DFT results

Formula, Space group, Functional, Shear modulus G [GPa], Young's modulus of elasticity [GPa], Poisson's ratio ν, Density [g/cm3], Bulk modulus −V(∂P/∂V) [GPa], Universal anisotropic index
La8Rh3IrAu4, R-3m, DFT-r2SCAN, 24.0, 63.9, 0.33, 8.97, 63.5, 0.89